First-principles data

Q: What does r2SCAN give for Pb substituting for In in Pt8In2P (Cmmm) (1 in 6)?
A: The density of states within about 0.4 eV of the Fermi energy is 0.396 states/eV per atom.

Q: What does optB86b-vdW give for an In-on-Hf substitution (In$_{\mathrm{Hf}}$) in HfSn$_3$S$_7$Te (P3m1, no. 156) (1/4 substitution)?
A: The density of states within about 0.4 eV of the Fermi energy is 0.234 states/eV per atom.

Task: estimate the r2SCAN result for a neutral Rh antisite on the Ta site (Rh$_{\mathrm{Ta}}$) in TaRuRh$_2$ (P4/mmm, no. 123) (32-atom supercell).
Answer: density of states within about 0.4 eV of the Fermi energy 0.814 states/eV per atom

Q: What does HSE12s+SOC give for the Ti$_2$RuAu (1 1 0) surface (P4/mmm, no. 123) (film thickness 8.6 Å)?
A: The density of states within about 0.2 eV of the Fermi energy is 0.741 states/eV per atom.

Task: estimate the r2SCAN result for the Ti$_6$Ru$_5$Ir (0 0 1) surface (Immm, no. 71) (film thickness 12.9 Å).
Answer: γ$_{surf}$ 2.7 J/m^2

Task: estimate the PBEsol result for a Ti-on-Hf substitution (Ti$_{\mathrm{Hf}}$) (8-fold site) in Hf$_5$Ge$_3$ (P6$_3$/mcm, no. 193) (Ti doping level: 10%).
Answer: density of states within about 0.4 eV of the Fermi energy 0.512 states/eV per atom

Q: What does PBEsol give for a Zn-on-Ga substitution (Zn$_{\mathrm{Ga}}$) in Ti$_{10}$Ga$_6$C (P-31m, no. 162) (1/18 substitution)?
A: The density of states within about 0.4 eV of the Fermi energy is 0.945 states/eV per atom.

Q: What does r2SCAN give for neutral interstitial Ti (Ti$_{\mathrm{i}}$) in Ti$_4$C$_2$AsP (P-6m2, no. 187) (32-atom cell, chemical potentials of the pure elements)?
A: The energy of formation is 3.6 eV.

Task: estimate the HSE06 result for the In$_3$Sn (1 0 0) surface (I4/mmm, no. 139) (film thickness 9.4 Å) (remark: doubtful).
Answer: density of states within about 0.2 eV of the Fermi energy 0.502 states/eV per atom

Task: estimate the MACE-MPA-0 (machine-learned potential) result for Ta$_2$Fe$_3$Co (P6$_3$/mmc, no. 194).
Answer: B$_0$ 187 GPa

Task: estimate the MS0 result for an Al-on-Ta substitution (Al$_{\mathrm{Ta}}$) in 2H-TaSe$_2$ (P6$_3$/mmc, no. 194) (1/8 substitution) (remark: doubtful: the cells may differ in a second way, such as a distortion that only some of them made, so their differences needn't come from the stated change).
Answer: density of states within about 0.4 eV of the Fermi energy 0.508 states/eV per atom

Task: estimate the PBEsol result for a Pb-on-Mo substitution (Pb$_{\mathrm{Mo}}$) (14-fold site) in Mo$_4$Cr$_3$ (Cmmm, no. 65) (1/16 substitution).
Answer: substitutional energy 2.0 eV

Q: What does HSE03 give for Pd$_2$AuAg$_2$In$_2$ (C2/m, no. 12)?
A: The density of states within about 0.2 eV of the Fermi energy is 0.270 states/eV per atom.

Q: What does r2SCAN give for BaSrLa$_2$Al$_4$O$_{12}$ (I4/mmm, no. 139)?
A: The mass density is 5.974 g/cm^3, the mean nearest-neighbour distance is 2.059 Å, the a-axis lattice constant is 5.411 Å, the lattice constant c is 15.24 Å, the average bond length from Ba to its 12 closest atoms is 2.754 Å and the average bond length from Sr to its 12 closest atoms is 2.736 Å.

Task: estimate the vdW-DF-C09 result for Ti$_6$SnPb (Amm2, no. 38).
Answer: density of states within about 0.4 eV of the Fermi energy 1.198 states/eV per atom

Task: estimate the HSE06 result for the Ca$_4$La (11-20) surface (R-3m, no. 166) (film thickness 3.8 Å) (remark: doubtful: it includes the strain energy of another functional's geometry).
Answer: γ$_{surf}$ 0.6 J/m^2

Q: What does PBEsol give for Ga$_2$AlAsP$_2$ (C2, no. 5)?
A: The formation energy per atom is 0.0 eV per atom.

Task: estimate the r2SCAN result for a neutral H interstitial in Cu2Si (P-62m) (27-atom cell).
Answer: maximum host-atom displacement Δr$_{max}$ 0.186 Å

Q: What does r2SCAN-L give for β-TaNO (P2$_1$/c, no. 14)?
A: The calculated largest energy gap near the Fermi level is 2.165 eV and the calculated E$_{gap}$ (HOMO-LUMO) is 2.165 eV.
When it is measured, the band gap is 2.5 eV (approximate value).

Q: What does r2SCAN give for SnBi$_2$Sb (C2/m, no. 12)?
A: The a-axis lattice constant is 7.858 Å, the b is 4.459 Å, the lattice constant c is 7.665 Å, the mass density is 8.616 g/cm^3, the mean nearest-neighbour distance is 3.157 Å and the average bond length from Sb to its 6 closest atoms is 3.177 Å.

Task: estimate the PBEsol result for a sheet of HfZrS6 (remark: doubtful).
Answer: E$_{vac}$ − E$_{CBM}$ 5.0 eV

Q: What does MS1 give for neutral interstitial Mg (Mg$_{\mathrm{i}}$) in Mg$_4$Pd$_2$Sn$_5$ (P2/m, no. 10) (33-atom supercell)?
A: The density of states within about 0.4 eV of the Fermi energy is 0.382 states/eV per atom.

Task: estimate the PBEsol result for the V$_5$Al$_3$ (1 0 0) surface (I-4m2, no. 119) (film thickness 9.2 Å).
Answer: work function 4.6 eV

Task: estimate the r2SCAN result for Sr$_2$CaPt$_7$Si$_2$ (C2/m, no. 12).
Answer: a-axis lattice constant 9.713 Å, b 5.613 Å and lattice constant c 8.847 Å